Calculated properties

formula; space group; functional; formation energy [eV per atom]
Hg4BeS5; I-4; HSE; -0.38